Crystal, Symmetry, Case, Theory, Remark, Result
hexagonal BaPd2Ge, "P63/mmc, hexagonal", "neutral V_Pd, 32-atom cell", PBEsol, -, electronic density of states near the Fermi level (within about 0.4 eV) 0.570 states/eV per atom
orthorhombic ordered Sn0.6Si0.4, "Imm2, orthorhombic", -, AM05, doubtful: it includes the strain energy of another functional's geometry, formation energy 0.12 eV atom⁻¹
orthorhombic Mn2Fe4CoNi5, "Pmm2, orthorhombic", -, PBEsol, -, lattice parameter a 2.449 Å; cell parameter along the b axis 3.516 Å; c 14.73 Å; mass per unit volume 8.978 g cm⁻³; ⟨d_NN⟩ 2.429 Å; mean bond length at the Ni site for 12-fold coordination 2.466 Å
trigonal YInSn, "P3m1, trigonal", -, r2SCAN, -, electronic density of states near the Fermi level (within about 0.2 eV) 0.150 states/eV per atom